First-principles data

Q: What does DFT-PBEsol give for B2 O6 Sr3 [R-3c, no. 167]?
A: The Hill shear modulus is 28.16 GPa, the VRH-averaged elastic modulus E is 75.74 GPa, the elastic stiffness c11 is 193.4 GPa, the elastic stiffness c12 is 106.0 GPa and the elastic stiffness c13 is 42.52 GPa.